4H-silicon carbide (No. 186), F(C)-P(Si) pair, 4H, q = +2, sites: C (4 Si at 1.89 Å) and Si (4 C at 1.89–1.90 Å) by r²SCAN (remark: such values missed their lab check) => initial-state C 1s binding-energy shift from the perfect crystal (one atom 3.1 Å from the defect's centre) 1.12 eV, initial-state C 1s binding-energy shift from the perfect crystal (one atom 3.3 Å from the defect's centre) 1.13 eV, initial-state Si 2p binding-energy shift from the perfect crystal (one atom 3.4 Å from the defect's centre) 0.78 eV, initial-state C 1s binding-energy shift from the perfect crystal (mean over 2 atoms 3.7 Å from the defect's centre, the lower in value of 2 sorts there) 0.73 eV, initial-state C 1s binding-energy shift from the perfect crystal (one atom 3.7 Å from the defect's centre, the higher in value of 2 sorts there) 1.12 eV, initial-state Si 2p binding-energy shift from the perfect crystal (one atom 4.0 Å from the defect's centre) 0.59 eV